Simulation summary

We ran hybrid DFT (HSE06) on Cs2CdO2 (I4/mmm, No. 139) and found that its calculated bandgap is 3.05 eV. When Rb2Br3ClF2 (P4mm, No. 99) is calculated with at 0 K, r²SCAN, the maximum rij^S is 3.87 pm/V, the constant-strain EO figure of merit n³r in the most favorable direction is 38.3 pm/V and the highest ratio of constant-strain n³r to relative permittivity along the field is 1.50 pm/V. When BaAg7O8 (Pm-3) is calculated with DFT (r2SCAN), the magnetic moment per atom is 0.00 μB per atom. We ran DFT-LDA on Re3Tc (Pm-3m, No. 221) and found that its calculated bandgap is 0.00 eV.